r2SCAN + a Boltzmann-Landauer line model run on polycrystalline CsCl-type IrAl interconnect line with no liner, aspect ratio of 2, T = 295 K, totally diffuse walls, grain length matching line width (remark: not checked against measurements; some of the line model's inputs missed their lab checks; the functionals differ widely on the bulk resistivity; the grain boundaries' resistance may not be converged) finished: total resistivity at 8 nm trench width = 133 μΩ·cm, total resistivity at 10 nm trench width = 107 μΩ·cm, total resistivity at 15 nm trench width = 73.4 μΩ·cm, total resistivity at 20 nm trench width = 56.3 μΩ·cm, total resistivity at 50 nm trench width = 24.9 μΩ·cm
r2SCAN + a Boltzmann-Landauer line model run on polycrystalline fcc Ir interconnect line with no liner, aspect ratio of 2, T = 295 K, totally diffuse walls, grain length matching line width (remark: not checked against measurements; some of the line model's inputs missed their lab checks; the functionals differ widely on the bulk resistivity) finished: total resistivity at 8 nm trench width = 15.6 μΩ·cm, total resistivity at 10 nm trench width = 13.4 μΩ·cm, total resistivity at 15 nm trench width = 10.4 μΩ·cm, total resistivity at 20 nm trench width = 8.96 μΩ·cm, total resistivity at 50 nm trench width = 6.35 μΩ·cm